Calculated properties

HSE06 gives interstitial Cr in diamond cubic Si (space group Fd-3m) (charge +1, 5 unpaired electrons) a distance from Cr to Si (the 4 nearest Si) of 2.47 Å, a stretching force constant between Cr and Si (the 4 nearest Si) of 4.9 eV/Å², a distance from Cr to Si (the 5th to 10th nearest Si) of 2.74 Å and a stretching force constant between Cr and Si (the 5th to 10th nearest Si) of 1.5 eV/Å².